{"compound": "ilmenite LN", "method": "r2SCAN meta-GGA", "r2SCAN-BTE κ_l ∥ a at 300 K [W/(m·K)]": 3.18, "b-axis κ_l at T = 300 K obtained by solving the BTE with the r²SCAN functional [W/(m·K)]": 3.18, "c-axis lattice thermal conductivity at 300 K from the Boltzmann transport equation with r2SCAN [W/(m·K)]": 2.31, "cutoff MFP giving half of the total lattice thermal conductivity at 300 K by the BTE with the r2SCAN meta-GGA [nm]": 9.0, "average lattice thermal conductivity κ_L at 300 K without isotope scattering (Boltzmann transport equation, r2SCAN) [W/(m·K)]": 2.90, "4ph scattering rate Γ_4ph normalised by the total rate for heat-carrying modes at 300 K (BTE with r2SCAN force constants) [%]": 16.3, "observed": "LiNbO3 (R3c): thermal conductivity 4.5 W/(m K) (single crystal, in the basal plane, 300 K), thermal conductivity 4.4 W/(m K) (single crystal, along c, 300 K)"}
{"compound": "ErYAl2O6", "space_group": "Pmc2_1", "method": "r2SCAN meta-GGA", "r2SCAN-BTE κ_l ∥ a at 300 K [W/(m·K)]": 9.41, "b-axis κ_l at T = 300 K obtained by solving the BTE with the r²SCAN functional [W/(m·K)]": 9.92, "c-axis lattice thermal conductivity at 300 K from the Boltzmann transport equation with r2SCAN [W/(m·K)]": 8.46, "cutoff MFP giving half of the total lattice thermal conductivity at 300 K by the BTE with the r2SCAN meta-GGA [nm]": 94.3, "average lattice thermal conductivity κ_L at 300 K without isotope scattering (Boltzmann transport equation, r2SCAN) [W/(m·K)]": 9.32, "4ph scattering rate Γ_4ph normalised by the total rate for heat-carrying modes at 300 K (BTE with r2SCAN force constants) [%]": 3.0}